Calculated properties

single O vacancy in the near-interface region of an amorphous Al2O3/(-201)-oriented β-Ga2O3 structure, within a-Al2O3, 5.0 Å beyond interface 1, first shell of 3 Al by TASK (remark: one site in one model; one charge is only metastable; a lower structure may be missing; the same calculation in HSE06 missed its lab check) => (+2/+1) CTL referenced to the VBM of β-Ga2O3 4.81 eV, (+2/0) CTL referenced to the VBM of β-Ga2O3 4.26 eV